First-principles data

Within r2SCAN, the (11$\bar{2}$0) surface plane of CuAu$_6$ (space group R$\bar{3}$m) (7.3 Å thin film) (remark: doubtful) is found to have a density of states within about 0.2 eV of the Fermi level of 0.305 states/eV per atom. The (110) surface plane of AlZrC$_2$ (space group P4/mmm) (9.1 Å thin film) was studied in PBEsol, where its density of states within about 0.2 eV of the Fermi level equals 0.608 states/eV per atom. A (111)-oriented slab of Ir$_2$P (about 10 Å thick, with rhodium in place of the outermost iridium) was studied in optB88-vdW, where its density of states within about 0.2 eV of the Fermi level equals 0.357 states/eV per atom. The (110) surface plane of Al$_2$CuIr (space group Cmme) (6.5 Å thin film) was studied in PBE, where its density of states within about 0.2 eV of the Fermi level equals 0.500 states/eV per atom. Within LDA, tetragonal YC2 (space group I4/mmm) is found to have a density of states within about 0.2 eV of the Fermi level of 0.258 states/eV per atom and a mean Fermi velocity of 9.374 10⁵ m/s. Within PW91, Pt$_3$Te$_2$ (space group I4/mmm) is found to have a density of states within about 0.2 eV of the Fermi level of 0.410 states/eV per atom. The (010) surface plane of Cu$_2$MoTi (space group Pmn2$_1$) (9.6 Å thin film) was studied in PBE, where its density of states within about 0.2 eV of the Fermi level equals 0.883 states/eV per atom. Within LDA, the (110) surface plane of CeTe (space group Pm$\bar{3}$m) (5.3 Å thin film) is found to have a density of states within about 0.2 eV of the Fermi level of 4.211 states/eV per atom, a spin polarisation near the Fermi level of 82.21 % and a largest spin moment on one atom of 1.211 μB. Within PBE, a (100)-oriented slab of NbSiAs (thickness t ≈ 10 Å) is found to have a density of states within about 0.2 eV of the Fermi level of 0.411 states/eV per atom. TiMo5 (space group P2/m) was studied in PBEsol, where its density of states within about 0.2 eV of the Fermi level equals 0.604 states/eV per atom. Within PBE, the (010) surface of IrCo2Al (space group Immm) (4.1 Å film) is found to have a density of states within about 0.2 eV of the Fermi level of 1.014 states/eV per atom, a spin polarisation near the Fermi level of -32.82 % and a largest spin moment on one atom of 1.527 μB. ordered Sn$_{0.5}$Ge$_{1.5}$Pb (space group I$\bar{4}$m2) was studied in LDA, where its density of states within about 0.2 eV of the Fermi level equals 0.146 states/eV per atom. The (10-11) surface of Sb3In2 (space group P-3m1) (10.7 Å film) was studied in PBE, where its density of states within about 0.2 eV of the Fermi level equals 0.308 states/eV per atom. Within PBEsol, the (001) surface plane of face-centered cubic Mg (20.3 Å thin film) is found to have a density of states within about 0.2 eV of the Fermi level of 0.505 states/eV per atom. The (0001) surface plane of Mo$_2$P$_2$O (space group R$\bar{3}$m) (12.4 Å thin film) was studied in PBE, where its density of states within about 0.2 eV of the Fermi level equals 0.778 states/eV per atom. The (100) surface plane of RhLaGe$_3$ (space group I4mm) (8.8 Å thin film) was studied in PBEsol, where its density of states within about 0.2 eV of the Fermi level equals 0.482 states/eV per atom. The (100) surface plane of TaTiGe$_2$Si$_2$ (space group C2) (8.5 Å thin film) was studied in PBEsol, where its density of states within about 0.2 eV of the Fermi level equals 0.595 states/eV per atom. The (110) surface of HfTiN2 (space group P4/mmm) (6.6 Å film) was studied in RPBE, where its density of states within about 0.2 eV of the Fermi level equals 0.417 states/eV per atom. The (110) surface plane of Al$_2$CuNi (space group P4/mmm) (6.1 Å thin film) was studied in r2SCAN, where its density of states within about 0.2 eV of the Fermi level equals 0.397 states/eV per atom. A (100) film of VO2 (about 9 Å thick, with Se for the outermost O) was studied in PBEsol+U, where its density of states within about 0.2 eV of the Fermi level equals 0.204 states/eV per atom, its spin polarisation near the Fermi level equals 79.43 % and its largest spin moment on one atom equals 1.498 μB. Within PBE, the (001) surface of CoNiAl2 (space group Cmcm) (8.2 Å film) is found to have a density of states within about 0.2 eV of the Fermi level of 0.579 states/eV per atom and a largest spin moment on one atom of 0.002 μB. WHfO$_4$ (space group Cmmm) was studied in PBEsol, where its density of states within about 0.2 eV of the Fermi level equals 0.712 states/eV per atom, its shear modulus (Hill average) equals 80.34 GPa, its Young's modulus (Hill average) equals 218.0 GPa, its Poisson's ratio (Hill average) equals 0.357, its longitudinal speed of sound in a polycrystal equals 6.014 km/s and its transverse speed of sound in a polycrystal equals 2.838 km/s. The (11$\bar{2}$0) surface plane of rhombohedral Bi (13.7 Å thin film) was studied in PBE, where its density of states within about 0.2 eV of the Fermi level equals 0.318 states/eV per atom. Within r2SCAN, the (010) surface plane of NiPdSi$_2$ (space group P2$_1$/m) (5.1 Å thin film) (remark: doubtful) is found to have a density of states within about 0.2 eV of the Fermi level of 0.350 states/eV per atom. Within LDA, the (100) surface plane of MnP-type PtGe (space group Pnma) (8.6 Å thin film) (remark: doubtful) is found to have a density of states within about 0.2 eV of the Fermi level of 0.409 states/eV per atom. Within PBE, the (110) surface plane of AlCuNi (space group F$\bar{4}$3m) (5.9 Å thin film) is found to have a density of states within about 0.2 eV of the Fermi level of 0.364 states/eV per atom. Within PBE, the (100) surface of PdPtSn8 (space group C222) (9.6 Å film) is found to have a density of states within about 0.2 eV of the Fermi level of 0.423 states/eV per atom. Within PBE, the (10-10) surface of MnZnTe2 (space group P-3m1) (10.7 Å film) is found to have a density of states within about 0.2 eV of the Fermi level of 0.373 states/eV per atom, a spin polarisation near the Fermi level of 5.05 % and a largest spin moment on one atom of 4.255 μB. Within WC, the (010) surface plane of ordered NiGe$_{0.5}$Si$_{0.5}$ (space group P2$_1$/m) (6.9 Å thin film) is found to have a density of states within about 0.2 eV of the Fermi level of 0.446 states/eV per atom. Within revPBE, the (001) surface of TiSiGe (space group P2/c) (8.4 Å film) is found to have a density of states within about 0.2 eV of the Fermi level of 0.558 states/eV per atom. Within r2SCAN, the (100) surface plane of D022 Al$_3$V (5.6 Å thin film) is found to have a density of states within about 0.2 eV of the Fermi level of 0.530 states/eV per atom, a spin polarisation near the Fermi level of -31.10 % and a largest spin moment on one atom of 1.679 μB. Within optB88-vdW, ZrHf$_2$C$_3$ (space group P$\bar{3}$m1) is found to have a density of states within about 0.2 eV of the Fermi level of 0.136 states/eV per atom.